HfO₂, recoiling O atom, monoclinic baddeleyite structure, axes a < b < c, β = 99°, bonded to 3 Hf, 192-atom cell at 0 K, kicked along [-1 -0.35 0.36], 68° from pointing at a bonded neighbour, on a line that passes 0.8 Å from the Hf atom 3.5 Å ahead, one trajectory after a recoil of 35.7 eV | r2SCAN (remark: not checked against measurements) | excess energy of the relaxed damaged cell over the undamaged cell 5.06 eV
AlN, P_Al defect, charge +1, spin 1/2, about Cs symmetry, nucleus: N with 1 P at 1.75 Å and 3 Al at 1.93 to 1.96 Å, 1.75 Å from the atom with the most spin | HSE06 (remark: this charge is never the stable one) | smallest-magnitude principal value of the ¹⁴N hyperfine tensor 46.2 MHz | principal component of A(¹⁴N) with the second-largest magnitude 46.4 MHz | ¹⁴N HFC tensor principal value of greatest magnitude 55.9 MHz | core-polarization correction to the ¹⁴N Fermi-contact hyperfine coupling -2.09 MHz
free film of brookite (Pbca) TiO2, with water at a chemical potential of -1.0 eV from a free molecule's energy at 0 K, from bulk and surface energies alone | PBEsol on r²SCAN+rVV10 geometries (remark: the same calculation in r2SCAN+rVV10 missed its lab check; probably wrong, as the bulk phases come out in the wrong order) | thickness above which it is more stable than the rutile (P42/mnm) phase (at that phase's density) 2.4 nm
gas-phase reaction GaMe2(CH2tBu) → GaMe2 + CH2tBu | a collision-limit estimate on ωB97M-V//PBE0-D3(BJ) (remark: not checked against measurements) | log10 of the upper-bound first-order rate constant (s⁻¹) in the high-pressure limit at 200 °C -14.1 | log10 of the upper-bound first-order rate constant (s⁻¹) in the high-pressure limit at 300 °C -8.1 | log10 of the upper-bound first-order rate constant (s⁻¹) in the high-pressure limit at 400 °C -4.0
an O vacancy with added 2 H near the interface of amorphous Al2O3 on amorphous InGaZnO4, 6.6 Å into the amorphous InGaZnO4 from interface 2 | HISS (remark: one site in one model; one charge is only metastable; the glass itself may hold the carrier; the passivant doesn't stay bonded at the defect; a nearby site is lower; a lower state of another sort isn't counted; includes a wider rearrangement of the stack; an unsure charge correction; the same calculation in HSE06 missed its lab check) | ε(+4/+3) − E_VBM, a-InGaZnO₄ 3.77 eV
the aqueous cleavage of the Si-O bond of Si(CH3)(OH)2-OSiH3 (a cluster model of a low-k organosilicate) by HF2⁻ with NH4⁺, 3 further explicit waters, etchant at 1 mol/L, its parts already together, associative path | PBE0-D3(BJ)/SMD//B3LYP-D4 (remark: this method missed its lab check; the change with temperature is unreliable) | log₁₀(k_TST/s⁻¹) per bond (80 °C, [preassociated etchant] = 1 M) 0.7
YRhSn (P-62m), r2SCAN structure | LAK | ballistic conductance per unit area across the (0001) plane 0.483 ×10¹⁵ S/m² | ballistic conductance per unit area across the (101̄0) plane 0.299 ×10¹⁵ S/m² | ballistic conductance per unit area across the (112̄0) plane 0.304 ×10¹⁵ S/m² | ballistic conductance per unit area across the (101̄1) plane 0.444 ×10¹⁵ S/m²
gaseous TaF4Cl, name: chlorotetrafluorotantalum | binary-encounter-Bethe (BEB) theory on Hartree-Fock orbitals with an ωB97M-V threshold (remark: not checked against measurements; Hartree-Fock's electronic state may differ from DFT's) | total cross section for ionization by electron impact at 200 eV 8.42 Å² | total cross section for ionization by electron impact at 500 eV 5.50 Å² | total cross section for ionization by electron impact at 1000 eV 3.49 Å²
interstitial Na in amorphous Ti₄₂Si₈N₅₀, initially placed in the largest voids and relaxed, averaged over sites | PBEsol on r²SCAN geometries (remark: not checked against measurements; a learned potential made the glass) | E_sol (ref. bulk Na) -0.41 eV
Ru(0001)-p(2×2)-O (θ = 1/4, hcp sites), Se atom (in HSe; bonded to H, and to 3 Ru of the surface) of reacted H2Se (split into HSe (on Ru) and H (on Ru)), areal coverage of 0.99 per square nanometer | r²SCAN+rVV10 (remark: other products may be lower) | bond length d(Se-H) 1.48 Å | minimum Se–Ru bond distance to the substrate 2.51 Å | longest adsorbate–surface Se–Ru bond 2.95 Å | Δz above the uppermost heavy atom of the adsorbate-free surface 1.0 Å
chlorine-terminated Si(001)-2×1 surface, reaction SiH2(g) + Cl* → SiH2Cl* (insertion in a surface bond) at a surface Ge atom next to Ge, 2.36 nm² surface cell | rev-vdW-DF2//r²SCAN+rVV10 (remark: not checked against measurements; a lower path may exist) | Ea (relative to the adsorbed state) 0.04 eV | reverse reaction barrier 1.28 eV
cubic AlRu (Pm3̄m, #221), Nᵢ defect | LAK + defect scattering theory (remark: not checked against measurements) | residual resistivity per atomic percent in the dilute limit 3.79 μΩ cm per at.%
the aqueous equilibrium [Ni(NH2OH)2(H2O)4]²⁺ + NH2OH ⇌ [Ni(NH2OH)3(H2O)3]²⁺ + H2O, ligand, in any protonation state: hydroxylamine | PBE0-D3(BJ)/SMD//B3LYP-D4 with no outer waters (remark: the same calculation in ωB97M-V/SMD missed its lab check; the method's mean absolute error on like measurements is 8.8 log units) | base-10 logarithm of the binding constant K at 25 °C 3.0
P42/nmc-phase ZrO₂ whose cation sites are 6.25% La and whose O sites are 1.56% vacant, the vacancies compensating the dopant, in-plane cell vectors of the polar phase's (001) plane scaled by -2% biaxial strain, own orientation of lowest energy, one special quasi-random Zr₃₀La₂O₆₃ cell | LDA (remark: not checked against measurements) | smallest pseudocubic lattice constant 4.941 Å | pseudocubic lattice parameter bpc, with apc ≤ bpc ≤ cpc 5.134 Å | largest pseudocubic lattice parameter 5.159 Å
gaseous GePhCl3, name: trichloro(phenyl)germane | PBE0-D3(BJ)//ωB97X-D3(BJ) (remark: not checked against measurements) | vertical ionization potential 9.67 eV | adiabatic ionization potential 9.38 eV | electron affinity (adiabatic) 1.37 eV | vertical detachment energy (VDE) of the anion 3.11 eV
hydroxylated α-Al2O3(0001), with 15.3 bridging OH per nm², intact adsorbed Hf(OiPr)4, coverage 0.73 per nm² | r²SCAN on r²SCAN+rVV10 geometries | vacuum-level shift upon adsorption (vs. the adsorbate-free surface) -0.16 eV
GaAs, Cd_Ga defect, -1 charge state, 1 × 10²⁰ defects per cm³, excluding phonon scattering by free carriers | r²SCAN + T-matrix and Boltzmann transport (remark: this method missed its lab check on dopants that give free carriers; the defect's scattering is probably a little low) | lattice thermal conductivity reduction at 300 K 37 % | thermal resistivity increment ΔW (300 K) 14 m K/kW
free-standing monolayer h-BN with a four-atom hole (one N and its three neighbours) whose 6 rim atoms each carry one H, plus one adsorbed Mo atom | HSE06+rVV10 on r²SCAN+rVV10 geometries (remark: the same calculation in r2SCAN+rVV10 missed its lab check) | saddle-point energy for passing through, measured from the free-atom limit 1.62 eV | transition-state energy for passing through the sheet, relative to an adatom on the pristine sheet 1.85 eV
Sb-doped Ge (Fd-3m, 6.8×10²⁰ cm⁻³, 1.56 at.% substitutional Sb), periodic neutral impurities, r2SCAN lattice of the undoped host, spin-orbit coupling neglected, conduction band minimum taken at the L point | HSE06 on r²SCAN geometries (remark: not checked against measurements; the sampled k-points may miss some valleys) | electron Fermi energy referenced to the conduction band edge 0.404 eV
aqueous-phase Si–N bond cleavage by H2O in the silicon nitride model cluster Si(NH₂)₂(OH)-N(SiH₃)₂, model with 3 extra explicit waters, reacting associatively in pure water | r²SCAN-D4/SMD//B3LYP-D4 (remark: this method missed its lab check) | Gibbs free energy of association of the separated reactants into the reactant complex at 25 °C 3.8 kJ/mol | Gibbs free energy of the first transition state (Si-O bond formation and 2 H transfers) relative to the separated reactants at 25 °C 44.7 kJ/mol | ΔG(INT) vs. separated reactants (adduct, 25 °C) -1.8 kJ/mol | Gibbs free energy of TS2 (Si–N bond cleavage with 2 H transfers) relative to the separated reactants at 25 °C 41.8 kJ/mol | product-complex free energy at 25 °C, referenced to the free reactants -52.9 kJ/mol
the gas-phase dissociative electron attachment e⁻ + Si(NEt2)(OMe)2 → Si(NEt2)(OMe) + OCH3⁻ | PBE0-D3(BJ)//ωB97X-D3(BJ) (remark: not checked against measurements) | thermodynamic threshold (T = 0 K) 1.33 eV
amorphous InGaZnO₄ (a-InGaZnO₄), O atom (bonded to 1 In, 1 Ga and 2 Zn; 2.80 Å from the defect) at interstitial H (charge -1; as a hydroxyl; nearest metals Ga at 2.3 Å, Ga at 2.4 Å, Ga at 2.7 Å, Zn at 2.7 Å and Zn at 2.7 Å) | LAK on r²SCAN geometries (remark: such values missed their lab check; a learned potential made the glass; the structure isn't a minimum in HSE06; it may ionize in a larger cell; metals trap two of the electrons, and in HSE06 such forms are almost never as stable as charge +1; includes a lasting rearrangement of the glass) | ¹⁷O quadrupolar coupling constant C_Q -2.25 MHz
rutile TiO₂ with 3 Ti replaced by Hf in a supercell of 8 formula units, one quasi-random cell, stress-free, space group Imm2, the ideal rutile cell's axes a ≤ b, single domain at 0 K and fixed strain | r²SCAN+rVV10 with PBEsol's Born charges and ε∞ (remark: this method missed its lab check; the cell is polar, so this may be a frozen ferroelectric's response; undoped rutile TiO2 comes out much too soft) | εr along c between E = −1 and +1 MV/cm 77.5 | P_ind along c (E = 1 MV/cm) 6.77 μC/cm² | volumetric capacitive energy density at 1 MV cm⁻¹ along c 3.38 J/cm³
the bcc W(110) / D022 Al3Nb(112) junction, listed from the bottom up, matched at 12:3 surface cells, strained by up to 1%, close-packed rows parallel | r2SCAN (remark: an idealized interface) | vertical spacing between the top W plane and the bottom Al₃Nb plane 2.28 Å | d_min(W–Al) across the lower W/upper Al₃Nb interface 2.63 Å | d_min(W–Nb) across the lower W/upper Al₃Nb interface 2.73 Å
4H-SiC(0001) with each outermost Si capped by one OH, N atom (in C8H25HfN4; bonded to H, 2 C and Hf; donating 2 H bonds to O) of reacted Hf(NMe2)4 (turned into C8H25HfN4 (with H from the slab, on O)), areal coverage of 1.02 per square nanometer | HSE06 ΔSCF on r²SCAN+rVV10 geometries (remark: its lab check passed, but had no case like this; an idealized termination; other products may be lower) | N 1s core-electron binding energy (CEBE) from the adsorbate-free substrate's vacuum level on a scale anchored to one measured line 405.08 eV
Zr(NMe2)4 adsorbed on bare Ir(111), 0.98 intact molecules per nm² | r²SCAN+rVV10 | shortest Zr_ads–Ir_surf bond distance 2.87 Å | shortest N_ads–Ir_surf bond distance 2.12 Å | largest change in Zr–N bond distance upon adsorption 0.323 Å | largest change in C–N bond distance upon adsorption 0.023 Å
the third intermediate in the aqueous cleavage of the Sn-O bond of Sn(CH3)(OH)2-OSn(OH)2CH3 (a cluster model of a tin-oxo resist) by two HF, 3 further explicit waters, etchant at 1 mol/L, its parts already together, a path on which the metal first binds the new group; at this point: with the bond whole and a new group other than water on the metal | ωB97M-V/SMD//B3LYP-D4 | Sn-O Wiberg bond order (bond to the leaving group) 0.67 | intrinsic atomic orbital partial charge on the central tin atom 1.89 e | net atomic charge of the leaving O from IAO population analysis -1.04 e
insertion reaction WF₆ + SiCl₂ → W(SiCl₂F)F₅ in the gas phase | transition-state theory with Eckart tunneling on ωB97M-V//ωB97X-D3(BJ) (remark: this method missed its lab check on rates; may be far slower at low pressure) | decadic logarithm of the fraction of reactive collisions in the infinite-pressure limit at 100 °C -11.3 | decadic logarithm of the fraction of reactive collisions in the infinite-pressure limit at 200 °C -10.0 | decadic logarithm of the fraction of reactive collisions in the infinite-pressure limit at 300 °C -9.1 | decadic logarithm of the fraction of reactive collisions in the infinite-pressure limit at 400 °C -8.5
antipolar orthorhombic Pbca HfO₂ with cation fractions of 6.25% lutetium and 6.25% tantalum, σ = 0, single SQS configuration, Hf₂₈Lu₂Ta₂O₆₄ | PBEsol (remark: not checked against measurements) | relative energy with respect to the ferroelectric Pca2_1 phase -16.3 meV per formula unit
gaseous HfCl4(C2H4)⁻, doublet, anion of: tetrachloro(ethylene)hafnium | ωB97X-D3(BJ) | center-to-ligand d_min(Hf–Cl) 2.413 Å | longest centre–ligand distance r_max(Hf–Cl) 2.446 Å | central atom–ligand distance d(Hf–C) 2.398 Å | smallest C2H4-Hf-Cl angle 86 degrees | largest C2H4-Hf-Cl angle 121 degrees | minimum bond angle θ(Cl–Hf–Cl) 92 degrees
gaseous SiF2(NHtBu), name: (tert-butylamido)difluorosilicon | ωB97M-V//ωB97X-D3(BJ) | Si 3s contribution to the orbital from which the electron is removed in vertical ionisation 30 % | Si 3p contribution to the orbital from which the electron is removed in vertical ionisation 28 % | N 2p contribution to the orbital from which the electron is removed in vertical ionisation 19 % | F 2p contribution to the orbital from which the electron is removed in vertical ionisation 11 % | contribution from outside the free atoms' occupied shells to the orbital emptied by vertical ionisation 6 % | r_rms (ionized orbital, vertical ionization) 1.7 Å
an adlayer of MoCp on Mo/N-terminated β-Mo2N(001), 1.08 nm² cell | rev-vdW-DF2 (remark: not checked against measurements) | average formation energy per adsorbate at a coverage of 0.9 nm⁻², relative to bulk Mo and gas-phase CH₄ and H₂ 5.12 eV | average formation energy per adsorbate at a coverage of 2.8 nm⁻², relative to bulk Mo and gas-phase CH₄ and H₂ 4.76 eV | average formation energy per adsorbate at a coverage of 3.7 nm⁻², relative to bulk Mo and gas-phase CH₄ and H₂ 4.98 eV | average formation energy per adsorbate at a coverage of 4.6 nm⁻², relative to bulk Mo and gas-phase CH₄ and H₂ 5.30 eV